First-principles data

TaPO5 (C2/c) was studied in r2SCAN, where its average of the 6 shortest interatomic distances from the Ta site equals 1.974 angstrom.
HfTaSe4 (C2/m) was studied in PBE+D3(BJ), where its average of the 6 shortest interatomic distances from the Ta site equals 2.609 angstrom.
Within rev-vdW-DF2, ZrTa2SnS8 (P2) is found to have an average of the 6 shortest interatomic distances from the Ta site of 2.475 angstrom.
WTa3N4 (P2/m) was studied in PBE, where its average of the 6 shortest interatomic distances from the Ta site equals 2.233 angstrom.
Within PBE+D3(BJ), Ta4Se7S (Cm) is found to have an average of the 6 shortest interatomic distances from the Ta site of 2.581 angstrom.
Within PBEsol, TaSi5C2Ge4 (Pm) is found to have an average of the 6 shortest interatomic distances from the Ta site of 2.717 angstrom.
HfTaTe4 (P2/m) was studied in rev-vdW-DF2, where its average of the 6 shortest interatomic distances from the Ta site equals 2.820 angstrom.